When a neutral O vacancy in K2FeO6I (Fm-3m) (40-atom cell, from the pure elements) is calculated with r²SCAN (remark: not the ground state), the formation energy E_f is 1.4 eV.
We ran HSE06 on a V(Ir)^0 center (site 3 of 3) in La2Ir4AsP3 (P-4m2) (30-atom cell, chemical potentials of the pure elements) (remark: doubtful: it includes the strain energy of another functional's geometry) and found that its formation energy E_f is 1.7 eV.
When a Zn(Te)^0 center (site 1 of 2) in Zn7S5Te2 (Cm) (28-atom cell, chemical potentials of the pure elements) is calculated with r2SCAN+D4, the formation energy E_f is 3.7 eV.
When a Li(i)^0 center in In2GaAl2As5 (Imm2) (30-atom cell, chemical potentials of the pure elements) is calculated with LDA (remark: doubtful: it includes the strain energy of another functional's geometry), the formation energy E_f is 0.0 eV.